First-principles data

B2GP-PLYP-D3(BJ)//ωB97X-D3(BJ) run on Bi(SH)⁻ formation through loss of neutral SH in DEA to gaseous Bi(SH)2 (remark: not checked against measurements) finished: thermochemical threshold energy at 0 K = 0.59 eV
CCSD(T)//ωB97X-D3(BJ) run on SnF(NH2)⁺ formation from gas-phase SnF2(NH2) (e⁻ + SnF2(NH2) → SnF(NH2)⁺ + F + 2e⁻) (remark: not checked against measurements) finished: thermochemical threshold energy at 0 K = 12.03 eV
r2SCAN-D4//ωB97X-D3(BJ) run on O⁻ + PtF2⁺ ion-pair channel of gas-phase PtOF2 under electron impact (remark: not checked against measurements) finished: thermochemical threshold energy at 0 K = 12.77 eV
B2GP-PLYP-D3(BJ)//ωB97X-D3(BJ) run on gas-phase ion-pair formation e⁻ + GeCl2(PMe3) → GeCl(PMe3)⁺ + Cl⁻ + e⁻ (remark: not checked against measurements) finished: thermochemical threshold energy at 0 K = 6.47 eV
PBE0-D3(BJ)//ωB97X-D3(BJ) run on gas-phase dissociative ionization e⁻ + iPrNH2 → iPr⁺ + NH2 + 2 e⁻, parent molecule: isopropylamine finished: thermochemical threshold energy at 0 K = 10.82 eV
B2GP-PLYP-D3(BJ)//ωB97X-D3(BJ) run on dissociative electron ionisation of isolated SnF(NH2)2 (products: SnF(NH2), NH2⁺, 2 e⁻) (remark: not checked against measurements) finished: thermochemical threshold energy at 0 K = 12.13 eV
B2GP-PLYP-D3(BJ)//ωB97X-D3(BJ) run on the gas-phase dissociative electron attachment e⁻ + BaI2 → BaI + I⁻ (remark: not checked against measurements) finished: thermochemical threshold energy at 0 K = 0.73 eV
r2SCAN-D4//ωB97X-D3(BJ) run on dissociative electron ionisation of isolated Rh(NH2)2 (products: Rh(NH2), NH2⁺, 2 e⁻) (remark: not checked against measurements) finished: thermochemical threshold energy at 0 K = 13.99 eV
ωB97M-V//ωB97X-D3(BJ) run on gas-phase dissociative electron attachment e⁻ + TiCp(OH)3 → TiCp(OH)2⁻ + OH (remark: not checked against measurements; a ground state's spin is unsure) finished: thermochemical threshold energy at 0 K = 3.82 eV
PBE0-D3(BJ)//ωB97X-D3(BJ) run on gas-phase ion-pair formation e⁻ + GeH2(NHMe2) → GeH2⁻ + HNMe2⁺ + e⁻ (remark: not checked against measurements) finished: thermochemical threshold energy at 0 K = 8.13 eV
CCSD(T)//ωB97X-D3(BJ) run on the gas-phase ion-pair formation e⁻ + Sn(NH2)4 → Sn(NH2)3⁺ + NH2⁻ + e⁻ (remark: not checked against measurements; a structure keeps a stray imaginary mode) finished: thermochemical threshold energy at 0 K = 9.08 eV
r2SCAN-D4//ωB97X-D3(BJ) run on the gas-phase dissociative electron attachment e⁻ + AgMe → Ag + CH3⁻ (remark: not checked against measurements) finished: thermochemical threshold energy at 0 K = 1.86 eV
PBE0-D3(BJ)//ωB97X-D3(BJ) run on gas-phase DEA reaction RuHCl + e⁻ → RuH⁻ + Cl (remark: not checked against measurements; a ground state's spin is unsure) finished: thermochemical threshold energy at 0 K = 2.89 eV
B2GP-PLYP-D3(BJ)//ωB97X-D3(BJ) run on electron-attachment-induced cleavage of vapor-phase WO2H2 into neutral WO2H and the atomic hydrogen anion (remark: not checked against measurements) finished: thermochemical threshold energy at 0 K = 2.91 eV
B2GP-PLYP-D3(BJ)//ωB97X-D3(BJ) run on gas-phase dissociative electron attachment e⁻ + GeMe3(SMe) → GeMe3⁻ + SMe (remark: not checked against measurements) finished: thermochemical threshold energy at 0 K = 2.23 eV
B2GP-PLYP-D3(BJ)//ωB97X-D3(BJ) run on the gas-phase ion-pair formation e⁻ + IrH(CO)4 → IrH(CO)3⁻ + CO⁺ + e⁻ (remark: not checked against measurements) finished: thermochemical threshold energy at 0 K = 13.91 eV
ωB97M-V//ωB97X-D3(BJ) run on the gas-phase ion-pair formation e⁻ + RhClBr → RhCl⁺ + Br⁻ + e⁻ (remark: not checked against measurements) finished: thermochemical threshold energy at 0 K = 8.24 eV
B2GP-PLYP-D3(BJ)//ωB97X-D3(BJ) run on dissociative (e,2e) reaction of gas-phase TeO leading to O⁺ and atomic Te (remark: not checked against measurements) finished: thermochemical threshold energy at 0 K = 17.37 eV
ωB97M-V//ωB97X-D3(BJ) run on Y(SiH3)Cl⁺ formation from gas-phase Y(SiH3)Cl2 (e⁻ + Y(SiH3)Cl2 → Y(SiH3)Cl⁺ + Cl + 2e⁻) (remark: not checked against measurements) finished: thermochemical threshold energy at 0 K = 11.74 eV
PBE0-D3(BJ)//ωB97X-D3(BJ) run on electron-attachment-induced cleavage of vapor-phase VO(NH2)3 into neutral V(NH2)3 and the atomic oxygen anion (remark: not checked against measurements) finished: thermochemical threshold energy at 0 K = 4.62 eV
PBE0-D3(BJ)//ωB97X-D3(BJ) run on gas-phase electron-impact dissociative ionization HfCl3(OAc) + e⁻ → OAc⁺ (rearranged) + HfCl3 + 2e⁻ (remark: not checked against measurements) finished: thermochemical threshold energy at 0 K = 13.34 eV
r2SCAN-D4//ωB97X-D3(BJ) run on gas-phase dissociative ionization e⁻ + IrCp(CO)(PF3) → IrCp(PF3) + CO⁺ + 2 e⁻ (remark: not checked against measurements; a ground state's spin is unsure) finished: thermochemical threshold energy at 0 K = 17.07 eV
ωB97M-V//ωB97X-D3(BJ) run on gas-phase electron-impact dissociative ionization SnFBr2 + e⁻ → F⁺ + SnBr2 + 2e⁻ (remark: not checked against measurements) finished: thermochemical threshold energy at 0 K = 20.43 eV
PBE0-D3(BJ)//ωB97X-D3(BJ) run on gas-phase dissociative ionization e⁻ + AsH2(vinyl) → AsH2 + C2H3⁺ + 2 e⁻ (remark: not checked against measurements) finished: thermochemical threshold energy at 0 K = 11.69 eV